Computed values

formula, symmetry, case, experimental value, theory, remark, result
rhombohedral Na2CuRhCl6, R3, -, -, mBEEF, doubtful: it includes the strain energy of another functional's geometry, energy of formation -1.29 eV/atom
cubic TiNH, F-43m, under +4.5% shear between [001] and [110], -, PBEsol, without LO-TO splitting, top optical phonon 1230 cm-1
monoclinic Ag3SiF7, Cm, -, -, r²SCAN, doubtful, hole mass (harmonic mean over directions) 3.188 m_e
tetragonal CdGa2O4, P-42m, +1.2% (001) biaxial strain, "unstrained CdGa2O4 (spinel, Fd-3m): density = 6.62 g/cm³ (X-ray density)", r²SCAN, -, lattice constant a 4.388 Å; lattice constant c 5.170 Å; density 5.269 g/cm³; mean distance to the nearest neighbour 1.906 Å; shortest distance from O to its first shell of neighbours 1.858 Å; longest distance from O to its first shell of neighbours 1.858 Å
VGeP, P4/nmm, on the lattice of TaGeP, -, r²SCAN, -, mean distance to the nearest neighbour 2.531 Å; mean distance from the V site to its 9 nearest neighbours 2.690 Å
tetragonal Cu2ZnBr4, P-42m, at a pressure of 1.5 GPa, -, PBEsol+D3(BJ)-ATM, -, lowest optical phonon at the zone centre (negative if imaginary) 44.45 cm⁻¹
monoclinic ordered Rb0.5Cs0.5ZnAs0.5P0.5, C2/m, -, -, r²SCAN, -, energy of formation -0.56 eV/atom
hexagonal Hf6NiGe2, P-62m, -, -, r²SCAN, without LO-TO splitting, top optical phonon 226 cm-1